First-principles data

SiGe in C2/m, (001) surface, 20.1 Å film, hydrogen-capped
functional: DFT (PBE)
remark: doubtful: it includes the strain energy of another functional's geometry
surface energy referenced to the bulk and molecular H2: 0.386 J/m²